Computed values

According to r2SCAN, lanthanum nickel rhodium carbide (La₈NiRh₂C) in P2/m has an absorption cross section per unit volume of a small sphere in water from 400 to 700 nm of 19 μm²/μm³ and an absorption cross section per unit volume of a small sphere in water from 700 to 1350 nm of 5.9 μm²/μm³.
At the r2SCAN level, niobium zinc germanide (Nb₄ZnGe) in P4/mcc shows an absorption cross section per unit volume of a small sphere in water from 400 to 700 nm of 13 μm²/μm³ and an absorption cross section per unit volume of a small sphere in water from 700 to 1350 nm of 3.9 μm²/μm³.
According to r2SCAN, HfTiRh intermetallic in P4/mmm has an absorption cross section per unit volume of a small sphere in water from 400 to 700 nm of 12 μm²/μm³ and an absorption cross section per unit volume of a small sphere in water from 700 to 1350 nm of 4.6 μm²/μm³.
At the r2SCAN level, Hf₂Pt₉Zn intermetallic in P4/mmm shows an absorption cross section per unit volume of a small sphere in water from 400 to 700 nm of 8.1 μm²/μm³ and an absorption cross section per unit volume of a small sphere in water from 700 to 1350 nm of 3.1 μm²/μm³.
According to r2SCAN, SrLa₅Ag₆ intermetallic in Cmmm has an absorption cross section per unit volume of a small sphere in water from 400 to 700 nm of 29 μm²/μm³ and an absorption cross section per unit volume of a small sphere in water from 700 to 1350 nm of 8.7 μm²/μm³.
At the r2SCAN level, lithium yttrium germanide (Li₂Y₂Ge₃) in Cmcm shows an absorption cross section per unit volume of a small sphere in water from 400 to 700 nm of 12 μm²/μm³ and an absorption cross section per unit volume of a small sphere in water from 700 to 1350 nm of 6.0 μm²/μm³.
According to r2SCAN, barium nickel phosphide (BaNiP) in Cmce has an absorption cross section per unit volume of a small sphere in water from 400 to 700 nm of 20 μm²/μm³ and an absorption cross section per unit volume of a small sphere in water from 700 to 1350 nm of 4.3 μm²/μm³.
According to r2SCAN+U, Np₂ClF₆ in Immm has an absorption cross section per unit volume of a small sphere in water from 400 to 700 nm of 0.75 μm²/μm³ and an absorption cross section per unit volume of a small sphere in water from 700 to 1350 nm of 0.49 μm²/μm³.
According to r2SCAN, lanthanum scandium iridium arsenide (La₂ScIr₄As₃) in P4̄m2 has an absorption cross section per unit volume of a small sphere in water from 400 to 700 nm of 9.4 μm²/μm³ and an absorption cross section per unit volume of a small sphere in water from 700 to 1350 nm of 4.6 μm²/μm³.
At the r2SCAN level, LiBa2AlSi2 in Ibam shows an absorption cross section per unit volume of a small sphere in water from 400 to 700 nm of 11 μm²/μm³ and an absorption cross section per unit volume of a small sphere in water from 700 to 1350 nm of 2.6 μm²/μm³.
According to r2SCAN, Y₂IrPdGa₄ intermetallic in Amm2 has an absorption cross section per unit volume of a small sphere in water from 400 to 700 nm of 18 μm²/μm³ and an absorption cross section per unit volume of a small sphere in water from 700 to 1350 nm of 6.1 μm²/μm³.
At the r2SCAN level, barium rhodium boride (BaRh₂B₂) in Fddd shows an absorption cross section per unit volume of a small sphere in water from 400 to 700 nm of 15 μm²/μm³ and an absorption cross section per unit volume of a small sphere in water from 700 to 1350 nm of 6.5 μm²/μm³.
At the r2SCAN level, ScCuSn2 in Cmcm shows an absorption cross section per unit volume of a small sphere in water from 400 to 700 nm of 14 μm²/μm³ and an absorption cross section per unit volume of a small sphere in water from 700 to 1350 nm of 4.0 μm²/μm³.
According to r2SCAN, Ir₂LaB₂C in I4/mmm has an absorption cross section per unit volume of a small sphere in water from 400 to 700 nm of 15 μm²/μm³ and an absorption cross section per unit volume of a small sphere in water from 700 to 1350 nm of 7.1 μm²/μm³.
At the r2SCAN level, LaNbRu₂ intermetallic in P4/mmm shows an absorption cross section per unit volume of a small sphere in water from 400 to 700 nm of 10 μm²/μm³ and an absorption cross section per unit volume of a small sphere in water from 700 to 1350 nm of 3.7 μm²/μm³.
At the r2SCAN level, LaTiIr₂Ga intermetallic in I4̄m2 shows an absorption cross section per unit volume of a small sphere in water from 400 to 700 nm of 12 μm²/μm³ and an absorption cross section per unit volume of a small sphere in water from 700 to 1350 nm of 6.2 μm²/μm³.
At the r2SCAN level, Hf₅C₄N in Immm shows an absorption cross section per unit volume of a small sphere in water from 400 to 700 nm of 14 μm²/μm³ and an absorption cross section per unit volume of a small sphere in water from 700 to 1350 nm of 11 μm²/μm³.
At the r2SCAN level, CaPd12 in P6/mmm shows an absorption cross section per unit volume of a small sphere in water from 400 to 700 nm of 17 μm²/μm³ and an absorption cross section per unit volume of a small sphere in water from 700 to 1350 nm of 4.2 μm²/μm³.
At the r2SCAN level, Ba₂Pd₅Pt₅ intermetallic in Pmmm shows an absorption cross section per unit volume of a small sphere in water from 400 to 700 nm of 16 μm²/μm³ and an absorption cross section per unit volume of a small sphere in water from 700 to 1350 nm of 4.9 μm²/μm³.
At the r2SCAN level, zirconium molybdenum carbide (ZrMoC₂) in R3̄m shows an absorption cross section per unit volume of a small sphere in water from 400 to 700 nm of 15 μm²/μm³ and an absorption cross section per unit volume of a small sphere in water from 700 to 1350 nm of 4.4 μm²/μm³.
At the r2SCAN level, Ba3Ag3In8 in Immm shows an absorption cross section per unit volume of a small sphere in water from 400 to 700 nm of 14 μm²/μm³ and an absorption cross section per unit volume of a small sphere in water from 700 to 1350 nm of 4.3 μm²/μm³.
At the r2SCAN level, CsCl-type AgYb shows an absorption cross section per unit volume of a small sphere in water from 400 to 700 nm of 38 μm²/μm³ and an absorption cross section per unit volume of a small sphere in water from 700 to 1350 nm of 5.7 μm²/μm³.
According to r2SCAN, Sc6SnAs3P2 in C2/m has an absorption cross section per unit volume of a small sphere in water from 400 to 700 nm of 14 μm²/μm³ and an absorption cross section per unit volume of a small sphere in water from 700 to 1350 nm of 6.6 μm²/μm³.
At the r2SCAN level, Sc₂La₂As₂O in I4/mmm shows an absorption cross section per unit volume of a small sphere in water from 400 to 700 nm of 19 μm²/μm³ and an absorption cross section per unit volume of a small sphere in water from 700 to 1350 nm of 9.6 μm²/μm³.